With HSE12s, we obtain for a sheet of SnTeS4 (space group P2/m) (2 layers) a calculated energy band gap of 1.30 eV.
Calculations on the (100) face of dipotassium cyanamide (K2CN2) (space group C2/m) (10.9 Å thick film) with PBEsol yield a VBM depth below vacuum of 3.34 eV.
Calculations on Al3B5N5P3 (space group P1) with rVV10 yield a calculated largest Eg near the Fermi energy of 1.006 eV and a calculated E_LUMO − E_HOMO of 1.006 eV.
Calculations on a Bi-on-Pb substitution (Bi_Pb) (site 7 of 9) in PGO (Pb5Ge3O11) (space group P3) (1 of 15 replaced) with WC (remark: doubtful: it includes the strain energy of another functional's geometry) yield a substitution energy E_sub of 1.55 eV.